* monoclinic CdAsP [#5]: LDA (remark: doubtful) hole mass (harmonic mean over directions) 0.202 m_e
* BaSr2CaS4 [Cmmm], -1% biaxial strain in the (001) plane: MS0 hole mass (harmonic mean over directions) 0.603 m_e, energy relative to the unstrained cell 2.016 meV/atom, mean in-plane stress, positive in tension -1.077 GPa
* Au2ZnSiSe4 [Pmn21], -3% uniaxial strain along [001], other dimensions held: PBEsol hole mass (harmonic mean over directions) 0.578 m_e, energy relative to the unstrained cell 4.895 meV/atom, uniaxial stress, positive in tension -2.291 GPa
* trigonal scandium silver sulfide (ScAgS₂) [#156]: MS-PBEl (remark: doubtful) hole mass (harmonic mean over directions) 0.758 m_e
* hexagonal InB₂N₃ [#176], pressurized to 3 GPa: LDA hole mass (harmonic mean over directions) 1.547 m_e
* Sc4AlN5 [I4/m]: r²SCAN hole mass (harmonic mean over directions) 0.385 m_e
* monoclinic C₈H₁₈N₂Te₄ [#12], +1.5% biaxial strain parallel to (100): rVV10 hole mass (harmonic mean over directions) 1.235 m_e, energy relative to the unstrained cell 0.250 meV/atom, mean in-plane stress, positive in tension 0.218 GPa
* monoclinic barium strontium lead oxide (Ba₃Sr₂PbO₆) [#5], with the lattice vectors of Ba₃Sr₂CaO₆: PBEsol (remark: doubtful) hole mass (harmonic mean over directions) 1.023 m_e
* CaNiF6 [R-3]: r²SCAN (remark: doubtful) hole mass (harmonic mean over directions) 4.190 m_e
* triclinic manganese titanium fluoride (MnTiF₆) [#2]: BLYP (remark: doubtful) hole mass (harmonic mean over directions) 1.589 m_e
* AuAlO2 [Pna21]: LAK hole mass (harmonic mean over directions) 1.864 m_e
* monoclinic C₆N₆O₃ [#4]: r2SCAN+D4 (remark: doubtful) hole mass (harmonic mean over directions) 8.179 m_e
* orthorhombic barium nickel oxide (BaNiO₂) [#63], +2.4% equibiaxial strain in (100), other strain components zero: LDA (remark: doubtful) hole mass (harmonic mean over directions) 1.567 m_e
* monoclinic Au₂SiSe₃ [#9]: LDA (remark: doubtful) hole mass (harmonic mean over directions) 0.615 m_e
* tetragonal NaCuBi₂O₂S₂ [#115]: rev-vdW-DF2 hole mass (harmonic mean over directions) 0.884 m_e, median energy of the optical transitions 4.073 eV
* trigonal In₄Ga₂Se₅S [#156]: BLYP+D3(BJ) hole mass (harmonic mean over directions) 0.228 m_e
* rhombohedral zinc indium selenide (Zn₃In₂Se₆) [#146], +2.25% uniaxial strain parallel to [11-20]: WC hole mass (harmonic mean over directions) 0.276 m_e
* monoclinic gallium indium nitride (Ga₅InN₆) [#10]: r²SCAN (remark: doubtful) hole mass (harmonic mean over directions) 0.795 m_e
* monoclinic C₆H₄Br₂O₂Te [#7]: r2SCAN+D3(BJ) hole mass (harmonic mean over directions) 1.733 m_e
* HgBH5 [C2/c]: HSE06 (remark: doubtful) hole mass (harmonic mean over directions) 0.811 m_e
* trigonal Ga₃B₃As₄P₂ [#156]: r²SCAN hole mass (harmonic mean over directions) 0.208 m_e
* trigonal sodium scandium selenide (NaScSe₂) [#156]: r²SCAN hole mass (harmonic mean over directions) 0.448 m_e
* orthorhombic lithium magnesium bromide (Li₂MgBr₄) [#65]: PBEsol+D3(BJ) (remark: doubtful) hole mass (harmonic mean over directions) 0.981 m_e
* monoclinic Cd₂Zn₂Se₃Te [#5], +0.5% biaxial strain parallel to (001): PBEsol hole mass (harmonic mean over directions) 0.157 m_e, energy relative to the unstrained cell 0.221 meV/atom, mean in-plane stress, positive in tension 0.362 GPa
* rhombohedral ZnPb₃S₃Se [#160]: r²SCAN hole mass (harmonic mean over directions) 0.204 m_e
* Na2PdCl6 [R-3]: r2SCAN-L (remark: doubtful) hole mass (harmonic mean over directions) 1.587 m_e
* tetragonal ordered GaP₀.₈₇₅Sb₀.₁₂₅ [#121], -1.6% biaxial strain parallel to (001): PBEsol hole mass (harmonic mean over directions) 0.194 m_e, energy relative to the unstrained cell 4.804 meV/atom, mean in-plane stress, positive in tension -2.220 GPa
* triclinic CH₃F₂NOS [#2], pressurized to 1 GPa: LDA (remark: doubtful) hole mass (harmonic mean over directions) 5.605 m_e
* triclinic ZnGa₂S₂TeSe [#1]: PBEsol+U hole mass (harmonic mean over directions) 0.319 m_e
* tetragonal zinc titanium nitride (ZnTiN₂) [#122]: LDA hole mass (harmonic mean over directions) 0.905 m_e
* tetragonal potassium lanthanum tin oxide (KLaSn₂O₆) [#121], +2% biaxial strain parallel to (001): r²SCAN (remark: doubtful) hole mass (harmonic mean over directions) 1.456 m_e
* triclinic H₂InCl₅ [#1]: LDA (remark: doubtful) hole mass (harmonic mean over directions) 2.696 m_e